DFT results

r2SCAN predicts that Al₄PtSr₂Zn₃ (space group #115) has a mean Bader charge (Sr) of 1.35 e, a mean Bader charge (Pt) of -2.48 e, a mean Bader charge (Zn) of -1.16 e and a mean Bader charge (Al) of 0.81 e. r2SCAN gives InIrLa (space group #12) a nearest neighbours (Ir–In) of 2.73 Å and a nearest neighbours (La–Ir) of 2.74 Å.